Computed values

Task: estimate the DFT (r2SCAN) result for the Σ39 (111) twist grain boundary in fcc Cu.
Answer: shortest Cu-Cu distance 2.34 Å